First-principles data

Task: estimate the HSE06 on r2SCAN+rVV10 geometries result for monoclinic (P21/c) Hf0.5Zr0.5O2 with Ba on 6.25% of the cation sites and compensating vacancies on 3.12% of the O sites (clamped to the polar phase's (111) plane at 0% biaxial strain, in its own lowest orientation, one quasi-random Hf15Zr15Ba2O62 cell) (remark: not checked against measurements).
Answer: total energy relative to the ferroelectric orthorhombic (Pca2_1) film 34.8 meV per formula unit

Task: estimate the DFT (r2SCAN) result for argon interstitial at the 90° Shockley partial in silicon (#227) (Burgers vector 1/6⟨112⟩, line along ⟨110⟩, glide plane (111), core structure: glide set, with the single-period reconstruction, one defect per 15.4 Å of line).
Answer: shortest interatomic distance from Ar in the bulk crystal (charge state 0) 2.55 Å, Löwdin charge of Ar in the bulk, charge state 0 0.30 e and relaxation volume Ω_rel in the bulk for charge state 0 25.0 Å3

Task: estimate the r2SCAN+rVV10 on rescaled rev-vdW-DF2 geometries result for diffusion of subsurface O toward the Ru(10-11) surface (O overlayer of areal density 4.5 nm⁻² (3 atoms per cell), most weakly held atom rising from its optimal site 2.15 to 4.3 Å beneath the surface to its optimal site no more than 2.15 Å beneath it, remainder left adsorbed) (remark: not checked against measurements).
Answer: overall energy barrier without zero-point correction 1.57 eV

Task: estimate the LAK on r2SCAN geometries result for a Ga atom (neighbours O at 1.87, 1.92 and 1.93 Å; H at 1.56 Å; nearest metal Ga at 3.04 Å; 1.56 Å from the defect) at an O vacancy with one H 2.9 Å away (charge -1; as H on metal; the missing O was bonded to 3 Ga; the metals nearest to the vacant site are Ga at 1.6 Å, Ga at 1.6 Å, Ga at 2.1 Å, Ga at 3.4 Å and Ga at 3.4 Å) in amorphous Ga-Zn-O with Ga:Zn = 5:1 (remark: such values missed their lab check; a learned potential made the glass; metals trap two of the electrons).
Answer: quadrupole interaction constant C_Q of the ⁷¹Ga nucleus -28.8 MHz and electric field gradient asymmetry parameter 0.57

Task: estimate the DFT (r2SCAN) result for Rh2Si (#62) (structure type Co2Si, lattice parameters b < a < c, [100] tensile test under uniaxial stress conditions).
Answer: volume change at 1% tensile strain 0.3 %, volume change at 2.5% tensile strain 0.7 %, volume change at 5% tensile strain 1.4 %, volume change at 7.5% tensile strain 2.0 %, volume change at 10% tensile strain 2.6 % and volume change at 12.5% tensile strain 3.3 %

Task: estimate the RPBE//r2SCAN+rVV10 result for the etch step CH3F(g) → CH3 (on 1 O) + F (on 1 Hf), with the surface's O-Hf formed, and Hf-O parted (CH3F breaking its C-F bond) on clean amorphous HfO2 surface (1.19 nm² supercell) (remark: not checked against measurements; one patch of a glass that a learned potential made).
Answer: intrinsic barrier from the adsorbed state 1.40 eV, ΔE_TS (relative to the separated reactants) 1.04 eV and E_b,rev 2.10 eV

Task: estimate the TASK on r2SCAN+rVV10 geometries result for Sb-substituted 2H-WSe2 (P63/mmc, 2.08% of Se replaced, N_Sb = 6.7×10²⁰ cm⁻³) (periodically doped bulk layered solid, neutral dopants, cell held at the pristine r2SCAN+rVV10 size and shape, no spin-orbit interaction) (remark: the same calculation in HSE06 missed its lab check).
Answer: rigid-band c-axis hole optical mass of the dopant-free host at the same carrier concentration 1.18 m0 and optical (conductivity) effective mass of holes normal to the c axis (undoped host, RBA, same carrier density) 0.708 m0

Q: What does HSE06 ΔSCF on r2SCAN geometries give for an O atom (neighbours Zn at 1.98 Å (which has 4 O), Zn at 2.05 Å (4 O), Zn at 2.05 Å (4 O), In at 2.22 Å (5 O); 2.46 Å from the defect) at an O vacancy (charge +2; the missing O was bonded to 1 In and 3 Zn; nearest metals Zn at 2.2 Å, In at 2.3 Å, Zn at 2.3 Å, Zn at 2.5 Å and Zn at 3.3 Å) in amorphous In-Zn-O with In:Zn = 1:5 (remark: not checked against measurements; a learned potential made the glass; without the cell's charged background, about 0.2 eV higher per unit of positive charge)?
A: The O 1s binding energy relative to the average for oxygen in the defect-free film is 0.38 eV.